| Compound | System | Method | Remark | Result |
|---|---|---|---|---|
| fluorinated wurtzite-phase ZnO(10-10) carrying 11.9 F/nm² | C atom (in C2H6In; bonded to 3 H and In; C-In 2.15 Å) of reacted InMe3 (split into C2H6In (on F and O) and CH3 (on Zn)), coverage 0.75 per nm² | HSE06 ΔSCF on r²SCAN+rVV10 geometries | its lab check passed, but had no case like this; the surface is metastable, as it has a lower form; other products may be lower | C 1s binding energy (referenced to the vacuum level of the adsorbate-free surface, calibrated to one measured line) 290.26 eV |
| bare Ir(111) | C atom (in C7H9; bonded to H and 2 C, and to Ir of the surface; C-C 1.44 to 1.48 Å, C-surface Ir 2.19 Å; one of 3 alike) of the adsorbed product of the step Ru(EtCp)2 → Ru(EtCp)* + EtCp*, coverage 0.98 per nm² | PBEsol ΔSCF on r²SCAN+rVV10 geometries | its lab check passed, but had no case like this; the product may have lower forms | binding energy of the C 1s photoemission line (zero at the Fermi level, calibrated using one measured line) 284.33 eV |